Calculated properties

With r2SCAN meta-GGA, we obtain for Mg₂O₁₂Zr₅ in P-1, triclinic an electron effective mass m* along a direction tilted 30° from the reciprocal axis b* of 4.0 m_0, a m_e* (7° from [01−1]) of 4.9 m_0 and an effective mass of electrons at an angle of 17° to the crystallographic a axis of 7.1 m_0. Calculations on Ge₂Se₃SiY₆ in C2/m, monoclinic with r²SCAN+rVV10 yield a real part of the dielectric function at 633 nm of 4.6 and a dielectric loss factor ε″ at 633 nm wavelength of 10. Calculations on LiPuCl5 in C2/c with r²SCAN+U yield an electric field gradient V_zz at Li of -0.015 ×10²¹ V/m², a quadrupole asymmetry parameter for lithium of 0.75, a magnitude of the Li quadrupole coupling constant of 0.014 MHz and a Li NQR frequency ν_NQR (highest line) of 0.008 MHz. With r²SCAN+rVV10, we obtain for CdCl₄Pb in C2/m, monoclinic a valence band DOS mass of 3.0 m_0, a N_v at 300 K of 1.3e+20 per cm³ and an energy separation between the two highest valence bands of 0.50 eV. With HSE06 hybrid DFT, we obtain for C10H6F4O4 in P21/c a calculated minimum direct band gap of 4.04 eV and a calculated band gap with SOC of 4.01 eV. Calculations on Al₁₂Ce₃Ru₄ in P6₃/mmc, hexagonal with r2SCAN meta-GGA yield a N(E_F) of 0.43 per eV per atom. With r²SCAN+U+rVV10, we obtain for Cl₆Cu₂FeK in P-1, triclinic a site-projected magnetic moment of Fe of 3.57 μB. Calculations on Ca₂SnZn in Fm-3m, cubic with HSE06 hybrid DFT yield a calculated VBM–CBM gap of 0.00 eV.